DFT results

With HSE06 on r²SCAN geometries, we obtain for an O atom (bonded to 3 In and 1 Zn; 2.58 Å from the defect) at interstitial H (charge -1; as a hydroxyl; nearest metals Zn at 2.1 Å, Zn at 2.4 Å, In at 2.7 Å, In at 2.8 Å and In at 2.9 Å) in amorphous In-Zn oxide (In:Zn = 2:1) (remark: such values missed their lab check; a learned potential made the glass; it may ionize in a larger cell; metals trap two of the electrons, and in HSE06 such forms are almost never as stable as charge +1) a NQCC C_Q for ¹⁷O of 1.32 MHz.
With LAK on r²SCAN geometries, we obtain for an O atom (bonded to 2 In and 1 Ga; 3.44 Å from the defect) at interstitial H (charge -1; as H on metal; nearest metals In at 1.9 Å, In at 1.9 Å, In at 2.8 Å, Ga at 3.0 Å and Ga at 3.1 Å) in In-Ga-Zn oxide (amorphous, 2:3:1 metal atomic ratio) (remark: such values missed their lab check; a learned potential made the glass; usually not the lowest form at this charge; includes a lasting rearrangement of the glass) a NQCC C_Q for ¹⁷O of 4.65 MHz.
With r²SCAN with semicore states, we obtain for an O atom (bonded to 3 In and 1 Ga at 1.98 to 2.25 Å) in amorphous oxide of In and Ga in the atomic ratio 1:2 (defect-free, quenched sample 3) (remark: such values missed their lab check; a learned potential made the glass) a NQCC C_Q for ¹⁷O of -2.29 MHz.
Calculations on an O atom (bonded to 3 Ga; 2.42 Å from the defect) at an O vacancy with one H 2.9 Å away (charge -1; as H on metal; the missing O was bonded to 3 Ga; the metals nearest to the vacant site are Ga at 1.3 Å, Ga at 1.6 Å, Ga at 2.6 Å, Ga at 3.5 Å and Ga at 3.5 Å) in glassy Ga2O3 with HSE06 on r²SCAN geometries (remark: such values missed their lab check; a learned potential made the glass; metals trap two of the electrons) yield a NQCC C_Q for ¹⁷O of 6.18 MHz.
Calculations on an O atom (bonded to 2 Ga and 1 Zn; 3.15 Å from the defect) at interstitial H (charge -1; as H on metal; nearest metals Ga at 1.6 Å, Zn at 1.8 Å, Zn at 3.0 Å, Ga at 3.4 Å and Ga at 3.4 Å) in amorphous oxide of Ga and Zn in the atomic ratio 2:1 with HSE06 on r²SCAN geometries (remark: such values missed their lab check; a learned potential made the glass; usually not the lowest form at this charge) yield a NQCC C_Q for ¹⁷O of 3.98 MHz.
Calculations on an O atom (bonded to 2 Ga and 1 Zn; 3.48 Å from the defect) at interstitial H (charge -1; as a hydroxyl; nearest metals Zn at 2.4 Å, Zn at 2.5 Å, Ga at 2.6 Å, Ga at 2.7 Å and Zn at 2.7 Å) in amorphous Ga-Zn oxide (Ga:Zn = 1:1) with LAK on r²SCAN geometries (remark: such values missed their lab check; a learned potential made the glass; metals trap two of the electrons; includes a lasting rearrangement of the glass) yield a NQCC C_Q for ¹⁷O of 5.16 MHz.
With HSE06 on r²SCAN geometries, we obtain for an O atom (bonded to 2 In and 2 Ga; to 2 In and 1 Ga without the defect; 2.93 Å from the defect) at an O vacancy with one H 2.9 Å away (charge -1; as H on metal; the missing O was bonded to 2 In, 1 Ga and 1 Zn; the metals nearest to the vacant site are Ga at 1.6 Å, In at 1.9 Å, Zn at 2.3 Å, In at 2.3 Å and Zn at 3.0 Å) in In-Ga-Zn oxide (amorphous, 2:1:1 metal atomic ratio) (remark: such values missed their lab check; a learned potential made the glass; it may ionize in a larger cell; metals trap two of the electrons, and in HSE06 such forms are almost never as stable as charge +1) a NQCC C_Q for ¹⁷O of -2.43 MHz.
With HSE06 on r²SCAN geometries, we obtain for an O atom (bonded to 2 Ga and 1 Zn; 3.43 Å from the defect) at interstitial H (charge +1; as a hydroxyl; nearest metals Ga at 2.3 Å, Ga at 2.8 Å, Ga at 2.9 Å, Zn at 2.9 Å and Ga at 3.1 Å) in amorphous Ga-Zn oxide (Ga:Zn = 5:1) (remark: such values missed their lab check; a learned potential made the glass) a NQCC C_Q for ¹⁷O of 5.04 MHz.
With LAK on r²SCAN geometries, we obtain for an O atom (bonded to 1 In and 3 Zn at 1.92 to 2.10 Å) in amorphous oxide of In and Zn in the atomic ratio 1:2 (defect-free, quenched sample 5) (remark: such values missed their lab check; a learned potential made the glass) a NQCC C_Q for ¹⁷O of -2.47 MHz.
With HSE06 on r²SCAN geometries, we obtain for an O atom (bonded to 2 In and 2 Zn; 3.72 Å from the defect) at interstitial H (charge -1; as a hydroxyl; nearest metals In at 2.4 Å, In at 2.7 Å, In at 2.8 Å, In at 2.8 Å and Zn at 3.2 Å) in amorphous oxide of In and Zn in the atomic ratio 5:1 (remark: such values missed their lab check; a learned potential made the glass; it may ionize in a larger cell; metals trap two of the electrons, and in HSE06 such forms are almost never as stable as charge +1; includes a lasting rearrangement of the glass) a NQCC C_Q for ¹⁷O of 2.39 MHz.
Calculations on an O atom (bonded to 1 In and 3 Zn at 1.99 to 2.17 Å) in In-Ga-Zn oxide (amorphous, 5:1:6 metal atomic ratio) (defect-free, quenched sample 6) with LAK on r²SCAN geometries (remark: such values missed their lab check; a learned potential made the glass) yield a NQCC C_Q for ¹⁷O of -4.91 MHz.
With LAK on r²SCAN geometries, we obtain for an O atom (bonded to 4 Zn at 1.95 to 2.06 Å) in amorphous oxide of In and Zn in the atomic ratio 1:5 (defect-free, quenched sample 5) (remark: such values missed their lab check; a learned potential made the glass) a NQCC C_Q for ¹⁷O of -2.85 MHz.